First-principles data

pristine MgO (100) facet, surface O atom (bonded to 5 Mg, and to Cl of the adsorbate; 0.2 Å above the adsorbate-free surface's top heavy atom) beside intact adsorbed ClF3, coverage 0.71 per nm² by r2SCAN+rVV10 (remark: at best metastable, as a reacted form is lower) → minimum O–Mg bond length 2.20 angstrom, maximum bond distance r<sub>max</sub>(O–Mg) 2.38 angstrom, distance from surface O to the bonded Cl atom of the adsorbate 1.94 angstrom
pristine InP (110) facet, O atom (bonded to Ru, and to In of the surface; one of 2 alike) of intact adsorbed RuO4, coverage 0.68 per nm² by HSE06 ΔSCF on r2SCAN+rVV10 geometries (remark: not checked against measurements; partly dissociated, with a bond stretched by over 18%; at best metastable, as a reacted form is lower; less sure, as electrons probably drifted into a level that the hole pulls down) → O 1s binding energy minus that of O bonded to Ru in gaseous RuO<sub>4</sub> -4.48 eV
near-interface H-decorated B_C defect in the polar-face SiO<sub>2</sub>/4H-SiC stack, 3.8 Å into the 4H-SiC from interface 1, the Si face, (0001), of 4H-SiC against SiO2 by DFT (r2SCAN) (remark: one site in one model; the passivant doesn't stay bonded at the defect; not checked against measurements) → dissociation energy to interstitial H 7.0 Å inside the 4H-SiC, Fermi level at the bottom of the 4H-SiC conduction band -0.41 eV
monoclinic HfO2 in P21/c, N on O's site next to a vacancy of O, on the O site with 4 Hf neighbours at a mean 2.20 Å and the O site with 4 Hf neighbours at a mean 2.20 Å, net spin 1 μB at charge 0 and 0 μB at charge -1, in a metastable form at charge 0 by DD-r2SCAN → ΔQ (0/-1) 2.80 amu^½ Å, maximum ionic displacement between the 0 and -1 charge states 0.10 angstrom
wurtzite gallium nitride in P6<sub>3</sub>mc, #186, F atom occupying a N lattice site neighboring an As atom occupying a N lattice site (FN–AsN), charge +1, spin 1/2, about C1 symmetry by hybrid DFT (HSE06) (remark: this charge is never the stable one) → integrated spin density summed over all As sites 0.03 electrons, integrated spin density summed over all F sites 0.10 electrons, integrated spin density summed over all Ga sites 0.55 electrons, integrated spin density summed over all N sites 0.33 electrons
antipolar orthorhombic (Pbca) Hf0.25Zr0.75O2 with Ti on 3.12% of the cation sites, stress-free, one quasi-random Zr24Hf7TiO64 cell by HSE06 on r2SCAN+rVV10 geometries (remark: not checked against measurements) → highest occupied level relative to that of the polar Pca2_1 phase, aligned at the anions -0.12 eV, conduction band minimum relative to that of the polar Pca21 phase (aligned at the anions) -0.06 eV
ZB gallium arsenide, Ir atom occupying a Ga lattice site (IrGa), charge 0, spin 1, about Cs symmetry, nucleus: As with 1 Ir at 2.41 Å and 3 Ga at 2.46 to 2.47 Å, 2.41 Å from the atom with the most spin by hybrid DFT (HSE06) (remark: the ground state is unsure) → C<sub>Q</sub>(⁷⁵As) -21.3 MHz, η<sub>Q</sub> 0.39, atomic spin population (Voronoi partitioning) 0.158 electrons, spin-up minus spin-down s occupation in the atom's PAW sphere 0.010 electrons, integrated p spin density inside the atomic PAW sphere 0.055 electrons, d-orbital spin population in the atom's PAW sphere 0.005 electrons
low-density a-InGaZnO<sub>4</sub> (ρ = 5.24 g/cm³), In atom (bonded to 5 O; 3.89 Å from the defect) at an O vacancy (charge 0; the missing O was bonded to 2 Ga and 1 Zn; nearest metals Ga at 1.3 Å, Ga at 1.5 Å, Zn at 3.1 Å, Ga at 3.9 Å and In at 3.9 Å) by HSE06 on r2SCAN geometries (remark: such values missed their lab check, which had only other elements; a learned potential made the glass) → C_Q (e²qQ/h) of ¹¹⁵In 136 MHz
uncharged aqueous species [MoO(SO<sub>4</sub>)(OH)(H<sub>2</sub>O)<sub>3</sub>], octahedral, doublet, ligand bound by 1 sulfuryl O; ligand, in any protonation state: sulfate by ωB97M-V/SMD//B3LYP-D4 with 12 explicit outer waters → total charge on the outer waters from IAO population analysis 0.30 e
aniline adsorbed on β-Si3N4(10-10) with 4.5 NH2 and 4.5 NH per nm², coverage 0.76 per nm², intact by r2SCAN+rVV10 → substrate deformation energy E<sub>def</sub>,sub 0.06 eV, adsorbate preparation energy 0.01 eV, interaction energy between the distorted adsorbate and distorted surface -0.91 eV, nonlocal dispersion contribution to the adsorption energy -0.39 eV
SnSSe (S-Sn-Se from the bottom) on ZrS<sub>2</sub> bilayer sliding from AbC AbC to AbC BcA stacking, sites lettered from the bottom, anions in capitals, strained to a common lattice by rev-vdW-DF2 (remark: not checked against measurements; sensitive to the choice of valence shells) → interlayer binding energy per unit area in AbC AbC stacking 18.21 meV Å⁻², E<sub>b</sub> for sliding from AbC AbC stacking 26.83 meV per unit cell, ΔE<sub>b</sub>/A for sliding out of AbC AbC stacking 2.256 meV Å⁻², interlayer slip barrier from AbC BcA stacking 6.11 meV per unit cell, peak interlayer shear stress (AbC AbC start) 438 MPa
reaction N<sub>2</sub>H<sub>4</sub>* → 2 NH<sub>2</sub>* on Rh(111) precovered with 1.9 (EtCp) per nm², 1.57 nm² cell by optB88-vdW//rev-vdW-DF2 (remark: not checked against measurements) → energy change of the surface reaction, each species adsorbed on its own -1.24 eV